Computed values

| compound | symmetry | case | theory | remark | E_surf [J/m²] |
|---|---|---|---|---|---|
| InGa5As6(010) surface | Cm | 6.1 Å film | PBEsol | - | 0.70 |
| cupric oxide (CuO) | P42/mmc | (101) face, 10.1 Å film | LDA+U | doubtful: it includes the strain energy of another functional's geometry | 1.18 |
| PdInSn2(11-20) surface | P-3m1 | 8.9 Å film | PET-OMat-S (machine-learned potential) | - | 0.45 |
| HfNbO4 | I41/a | (001) surface, 5.2 Å film | CHGNet 0.3.0 (machine-learned potential) | - | 0.57 |